Simulation summary

Calculations on a Mn substitutional on Fe in tetragonal Hf2Fe2Zn (P4/mbm, tetragonal) (on 1 of 12 sublattice sites) with HSE06 (remark: doubtful: it includes the strain energy of another functional's geometry) yield an energy of substitution of 0.85 eV. With HSE06, we obtain for an Al substitutional on Ge in rhombohedral IrNiGe2Si2 (R-3m, rhombohedral) (on 1 of 8 sublattice sites) an energy of substitution of -0.99 eV. With r2SCAN+rVV10, we obtain for a Co substitutional on Nb (5-fold site) in tetragonal Nb4N3 (on 1 of 20 sublattice sites) an energy of substitution of 2.21 eV. With HSE06, we obtain for a Li substitutional on Cu (4-fold site) in orthorhombic Y2Cu3GaGe4 (C222, orthorhombic) (on 1 of 9 sublattice sites) an energy of substitution of -0.54 eV. With PBEsol, we obtain for a Re substitutional on Co (12-fold site) in hexagonal Co2Al5 (P6_3/mmc, hexagonal) (on 1 of 8 sublattice sites) an energy of substitution of 1.13 eV. Calculations on an Y substitutional on Ca in rutile-type calcium chloride (on 1 of 8 sublattice sites) with PBEsol yield an energy of substitution of 1.96 eV. Calculations on an Ag substitutional on Si in chalcopyrite magnesium silicon arsenide (I-42d, tetragonal) (on 1 of 16 sublattice sites) with LDA (remark: doubtful: it includes the strain energy of another functional's geometry) yield an energy of substitution of 2.86 eV. With PET-OMat-S (machine-learned potential), we obtain for Sb substituting for P (6-fold site) in HfCr6P4 (P-6m2) (1 in 12) an energy of substitution of 2.71 eV.